First-principles data

We ran r2SCAN+D3(BJ) on Bi_Te in trigonal ordered CdSe0.5Te0.5 (P3m1) (on 1 of 9 sublattice sites) (remark: doubtful) and found that its net spin magnetic moment per cell is 1 Bohr magnetons. When monoclinic SnPtS4 (P2/m) is calculated with LDA, the calculated energy gap is 0.58 eV.